Simulation summary

| Crystal | System | Theory | Remark | ¹⁷O quadrupole coupling C_Q (eQV_zz/h) [MHz] |
|---|---|---|---|---|
| amorphous InGaZnO4 cooled from the melt at 3 K/ps | O atom (bonded to 1 In, 1 Ga and 1 Zn at 1.87 to 2.06 Å), quenched structure 3, no defects | LAK on r²SCAN geometries | such values missed their lab check; a learned potential made the glass | 4.02 |